Calculated properties

With r2SCAN, we obtain for a Zn atom (bonded to 4 O; 1.79 Å from the defect) at an O vacancy (charge +2; the missing O was bonded to 1 In, 1 Ga and 2 Zn; nearest metals Zn at 1.8 Å, Zn at 1.8 Å, Ga at 2.7 Å, In at 3.0 Å and Zn at 3.0 Å) in amorphous InGaZnO4 cooled from the melt at 3 K/ps (remark: such values missed their lab check; a learned potential made the glass; includes a lasting rearrangement of the glass) a quadrupole coupling C_Q of ⁶⁷Zn of -20.4 MHz and a field-gradient asymmetry η of 0.46.